DFT-PBE run on Ba₂ScTaO₆ (space group P4/mmm), neutral V_O (next to 2 Sc), calculated in a cell of 30 atoms finished: mean outward shift of the defect site's first shell of neighbours = 0.097 Å, largest shift of a host atom = 0.172 Å
PET-OMAD-S (machine-learned potential) run on MgZnSSe (space group P3m1) finished: elastic constant C44 = 17.21 GPa
PBE0@PBE run on Li₂TaNbO₆ (space group R3) finished: calculated band gap = 6.13 eV
DFT-PBEsol run on ZrN (zirconium nitride) (space group P6₃/mmc) finished: density of states within about 0.4 eV of the Fermi level = 0.263 states/eV per atom
PBE+D3(BJ) run on In2Ga2AsP3 (space group R3m), neutral In vacancy (next to 1 As and 3 P), 32-atom cell (remark: doubtful: the moment doesn't fit the electron count, so bands are partly filled on this k-mesh) finished: net spin moment of the cell = 0.559 μB, largest spin moment on one atom = 0.034 μB
DFT-PBEsol run on MoNi4 (space group I4/m), (110) surface, 12.2 Å film finished: density of states within about 0.2 eV of the Fermi level = 1.174 states/eV per atom
DFT-PBEsol run on CdGa₄As₄Se (space group Cm), neutral Cd_Ga (site 1 of 4), calculated in a cell of 30 atoms finished: calculated gap between filled and empty levels = 0.000 eV
DFT-PBEsol run on Sc₂CO (space group R3̄m), neutral V_Sc, vs. pure elements, 28 atoms/cell finished: formation energy = 7.03 eV
DFT-PBE run on Mg₂CdZn₂S₅ (space group R3m), (112̄0) surface, film 7.9 angstroms in thickness (remark: doubtful: it includes the strain energy of another functional's geometry) finished: surface energy = 0.41 J/m²
DFT-PBE run on orthorhombic yttrium chromite, (100) surface, film 11.2 angstroms in thickness (remark: not the ground state) finished: largest spin moment on one atom = 2.744 μB
HSE06@PBE run on Ge₂Sb₄Se₃Te₅ (space group Cm) finished: calculated band gap = 0.54 eV
HSE06@PBE run on BiSbTe3 (space group R3m), sheet, 3 layers finished: calculated band gap = 0.56 eV
revPBE run on PtSe₂ (platinum diselenide), nanosheet finished: electron affinity = 4.09 eV
WC run on FeSi-type PtAl, (001) surface, film 9.8 angstroms in thickness (remark: doubtful: it includes the strain energy of another functional's geometry) finished: surface energy = 1.70 J/m²
PET-OMAD-S (machine-learned potential) run on AgAuHgSiTe₄ (space group I4̄) finished: volume = 30.6 Å³ per atom
PBE+D3(BJ) run on rutile germanium dioxide (space group P4₂/mnm), neutral Fᵢ, supercell of 24 atoms, under germanium-rich conditions (remark: doubtful: it includes the strain energy of another functional's geometry) finished: formation energy = 3.08 eV